| crystal | space group | case | functional | remark | result |
|---|---|---|---|---|---|
| stannite Cu₂ZnGeTe₄ | - | free holes | r2SCAN+SOC | The undoped crystal's own electrons and holes change the coefficient by 10 μV/K or more up to 10²⁰ per cm³ at 300 K, up to 10²⁰ at 600 K and up to 10²⁰ at 900 K, and the second set's often at heavier doping and lower temperature too. Those values, of which some even have their sign reversed, hang on the overlap, and on giving electrons and holes the same relaxation time. r2SCAN can close a real gap. HSE06 gives these bands a gap of 0.22 eV | highest power factor over relaxation time (with a coefficient of at least 100 microvolt per K, 900 K) 31 ×10¹⁰ W/(m K² s) |
| Li₂CaSiO₄ | I4̄2m | free holes | r2SCAN+SOC | - | highest power factor over relaxation time (300 K) 12 ×10¹⁰ W/(m K² s); highest power factor over relaxation time (600 K) 32 ×10¹⁰ W/(m K² s); highest power factor over relaxation time (900 K) 43 ×10¹⁰ W/(m K² s) |
| BN | F-43m | electrons | HSE06+SOC | - | highest power factor over relaxation time (300 K) 9.0 ×10¹⁰ W/(m K² s); highest power factor over relaxation time (600 K) 25 ×10¹⁰ W/(m K² s); highest power factor over relaxation time (900 K) 46 ×10¹⁰ W/(m K² s) |
| Nb₂PdS₆ | C2/m | free holes | r2SCAN+SOC | The undoped crystal's own electrons and holes change the coefficient by 10 μV/K or more up to 10²⁰ per cm³ at 300 K, up to 10²⁰ at 600 K and up to 10²¹ at 900 K, and the second set's often at heavier doping and lower temperature too. Those values, of which some even have their sign reversed, hang on the overlap, and on giving electrons and holes the same relaxation time. r2SCAN can close a real gap. HSE06 gives these bands a gap of 0.01 eV | highest power factor over relaxation time (300 K) 0.77 ×10¹⁰ W/(m K² s); highest power factor over relaxation time (600 K) 0.62 ×10¹⁰ W/(m K² s); highest power factor over relaxation time (900 K) 0.26 ×10¹⁰ W/(m K² s) |
| Na₆Be₈O₁₁ | P1̄ | free holes | HSE06+SOC | - | highest power factor over relaxation time (300 K) 12 ×10¹⁰ W/(m K² s); highest power factor over relaxation time (600 K) 13 ×10¹⁰ W/(m K² s); highest power factor over relaxation time (900 K) 13 ×10¹⁰ W/(m K² s) |
| CaBi₂Te₄ | R3̄m | free holes | HSE06+SOC | - | highest power factor over relaxation time (300 K) 3.3 ×10¹⁰ W/(m K² s); highest power factor over relaxation time (600 K) 7.1 ×10¹⁰ W/(m K² s); highest power factor over relaxation time (900 K) 10 ×10¹⁰ W/(m K² s) |
| Ca₂Pd₂Ge | Fdd2 | free holes | HSE06+SOC | - | highest power factor over relaxation time (300 K) 7.4 ×10¹⁰ W/(m K² s); highest power factor over relaxation time (600 K) 19 ×10¹⁰ W/(m K² s); highest power factor over relaxation time (900 K) 22 ×10¹⁰ W/(m K² s) |
| Ag₂Ga₂Te₃Se | C2 | n-type conduction | r2SCAN+SOC | The undoped crystal's own electrons and holes change the coefficient by 10 μV/K or more up to 10¹⁸ per cm³ at 900 K, and the second set's often at heavier doping and lower temperature too. Those values hang on the gap, and on giving electrons and holes the same relaxation time. r2SCAN usually makes a gap too narrow. HSE06 gives these bands a gap of 1.11 eV | highest power factor over relaxation time (300 K) 1.1 ×10¹⁰ W/(m K² s); highest power factor over relaxation time (600 K) 4.5 ×10¹⁰ W/(m K² s); highest power factor over relaxation time (900 K) 13 ×10¹⁰ W/(m K² s) |
| ZnWN2 | P63mc | electrons | HSE06+SOC | - | highest power factor over relaxation time (300 K) 16 ×10¹⁰ W/(m K² s); highest power factor over relaxation time (600 K) 49 ×10¹⁰ W/(m K² s); highest power factor over relaxation time (900 K) 87 ×10¹⁰ W/(m K² s) |
| Ba₃In₂(PO₄)₄ | P2₁/c | n-type conduction | r2SCAN+SOC | - | highest power factor over relaxation time (300 K) 2.9 ×10¹⁰ W/(m K² s); highest power factor over relaxation time (600 K) 8.1 ×10¹⁰ W/(m K² s); highest power factor over relaxation time (900 K) 15 ×10¹⁰ W/(m K² s) |
| BaLaAgTe2S | Cmcm | holes | r2SCAN+SOC | - | highest power factor over relaxation time (300 K) 8.5 ×10¹⁰ W/(m K² s); highest power factor over relaxation time (600 K) 20 ×10¹⁰ W/(m K² s); highest power factor over relaxation time (900 K) 32 ×10¹⁰ W/(m K² s) |
| BaCdAsF | P4/nmm | free holes | r2SCAN+SOC | - | highest power factor over relaxation time (with a coefficient of at least 100 microvolt per K, 300 K) 6.9 ×10¹⁰ W/(m K² s) |
| Ba₂MgTeO₆ | Fm3̄m | free holes | r2SCAN+SOC | - | highest power factor over relaxation time (300 K) 33 ×10¹⁰ W/(m K² s); highest power factor over relaxation time (600 K) 56 ×10¹⁰ W/(m K² s); highest power factor over relaxation time (900 K) 64 ×10¹⁰ W/(m K² s) |
| BaAu₂SnS₄ | C222₁ | free holes | r2SCAN+SOC | The undoped crystal's own electrons and holes change the coefficient by 10 μV/K or more up to 10¹⁸ per cm³ at 900 K, and the second set's often at heavier doping and lower temperature too. Those values hang on the gap, and on giving electrons and holes the same relaxation time. r2SCAN usually makes a gap too narrow. HSE06 gives these bands a gap of 1.40 eV | highest power factor over relaxation time (300 K) 3.1 ×10¹⁰ W/(m K² s); highest power factor over relaxation time (600 K) 8.1 ×10¹⁰ W/(m K² s); highest power factor over relaxation time (900 K) 13 ×10¹⁰ W/(m K² s) |
| CaSn2O5 | P-1 | holes | r2SCAN+SOC | - | highest power factor over relaxation time (300 K) 15 ×10¹⁰ W/(m K² s); highest power factor over relaxation time (600 K) 18 ×10¹⁰ W/(m K² s); highest power factor over relaxation time (900 K) 18 ×10¹⁰ W/(m K² s) |
| SrCa(CO₃)₂ | Pmc2₁ | free holes | r2SCAN+SOC | - | highest power factor over relaxation time (300 K) 14 ×10¹⁰ W/(m K² s); highest power factor over relaxation time (600 K) 22 ×10¹⁰ W/(m K² s); highest power factor over relaxation time (900 K) 23 ×10¹⁰ W/(m K² s) |
| wurtzite BeSe | - | free holes | HSE06+SOC | - | highest power factor over relaxation time (with a coefficient of at least 100 microvolt per K, 300 K) 4.6 ×10¹⁰ W/(m K² s) |
| half-Heusler ScPtBi | - | n-type conduction | HSE06+SOC | - | highest power factor over relaxation time (300 K) 3.6 ×10¹⁰ W/(m K² s); highest power factor over relaxation time (600 K) 25 ×10¹⁰ W/(m K² s); highest power factor over relaxation time (900 K) 63 ×10¹⁰ W/(m K² s) |
| Ba₃SnTeS₄ | Cmcm | n-type conduction | r2SCAN+SOC | - | highest power factor over relaxation time (300 K) 4.8 ×10¹⁰ W/(m K² s); highest power factor over relaxation time (600 K) 13 ×10¹⁰ W/(m K² s); highest power factor over relaxation time (900 K) 21 ×10¹⁰ W/(m K² s) |
| K2NaInAs2 | Ibam | electrons | r2SCAN+SOC | - | highest power factor over relaxation time (300 K) 8.8 ×10¹⁰ W/(m K² s); highest power factor over relaxation time (600 K) 30 ×10¹⁰ W/(m K² s); highest power factor over relaxation time (900 K) 49 ×10¹⁰ W/(m K² s) |
| Cs3IO5 | Cmcm | electrons | HSE06+SOC | - | highest power factor over relaxation time (300 K) 3.0 ×10¹⁰ W/(m K² s); highest power factor over relaxation time (600 K) 7.7 ×10¹⁰ W/(m K² s); highest power factor over relaxation time (900 K) 13 ×10¹⁰ W/(m K² s) |
| Ga₂GeTe | I4̄2d | n-type conduction | r2SCAN+SOC | The undoped crystal's own electrons and holes change the coefficient by 10 μV/K or more up to 10¹⁸ per cm³ at 900 K, and the second set's often at heavier doping and lower temperature too. Those values hang on the gap, and on giving electrons and holes the same relaxation time. r2SCAN usually makes a gap too narrow. HSE06 gives these bands a gap of 1.00 eV | highest power factor over relaxation time (with a coefficient of at least 100 microvolt per K, 300 K) 14 ×10¹⁰ W/(m K² s); highest power factor over relaxation time (with a coefficient of at least 100 microvolt per K, 600 K) 46 ×10¹⁰ W/(m K² s) |
| HfB2O5 | P21/c | holes | HSE06+SOC | - | highest power factor over relaxation time (300 K) 14 ×10¹⁰ W/(m K² s); highest power factor over relaxation time (600 K) 18 ×10¹⁰ W/(m K² s); highest power factor over relaxation time (900 K) 18 ×10¹⁰ W/(m K² s) |
| RbCd(CO₃)F | P6̄c2 | n-type conduction | HSE06+SOC | - | highest power factor over relaxation time (300 K) 3.1 ×10¹⁰ W/(m K² s); highest power factor over relaxation time (600 K) 8.6 ×10¹⁰ W/(m K² s); highest power factor over relaxation time (900 K) 17 ×10¹⁰ W/(m K² s) |